PBEsol with a finer k-mesh on r²SCAN+rVV10 geometries run on a shorted capacitor of polar (Pca21) ZrO2 (001) between Ti-ended TiN(111) electrodes, 6 cation planes thick, rock-salt TiN strained to fit the film, abrupt single-domain model, polarization counted from cubic fluorite (remark: the same calculation in r2SCAN+rVV10 missed its lab check; the film is so thin that its interfaces distort its middle; includes any change in the interface's bonding) finished: Δφ_Bn on switching P from pointing toward the electrode to pointing away from it = 0.23 eV
LDA on r²SCAN+rVV10 geometries run on NbN/Zn0.67Mg0.33O/NbN stack in short circuit ((0001)-oriented wurtzite film, N-terminated (111) electrodes), 8 cation planes in the film, cation-ordered with zigzag chains of the minority species, lattice mismatch taken up by straining the rock-salt NbN, sharp-interface monodomain model (remark: the same calculation in r2SCAN+rVV10 missed its lab check; an electrode reconstructed; a band edge is near the Fermi level in r2SCAN+rVV10, so carriers may spill into the film; includes any change in the interface's bonding) finished: Δφ_Bn on switching P from pointing toward the electrode to pointing away from it = -0.16 eV
PBEsol with a finer k-mesh on r²SCAN+rVV10 geometries run on (001)-oriented polar orthorhombic ZrO2 (space group Pca2_1) between short-circuited (0001)-oriented ruthenium electrodes, single-domain film of 8 cation planes, atomically sharp contacts to hcp ruthenium strained to match it, polarization with respect to the cubic fluorite phase (remark: the same calculation in r2SCAN+rVV10 missed its lab check; the electrode is strained by up to 5.5%; includes any change in the interface's bonding) finished: Δφ_Bn on switching P from pointing toward the electrode to pointing away from it = -0.17 eV
PBEsol with a finer k-mesh on r²SCAN+rVV10 geometries run on a shorted capacitor of wurtzite Ga0.67Sc0.33N (0001) between Mo-ended MoN(0001) electrodes, 8 cation planes thick, ordered alloy with zigzag chains of the rarer cation, NiAs-type MoN strained to fit the film, single domain (remark: the same calculation in r2SCAN+rVV10 missed its lab check; an interface reacted; includes any change in the interface's bonding) finished: Δφ_Bn on switching P from pointing toward the electrode to pointing away from it = 0.01 eV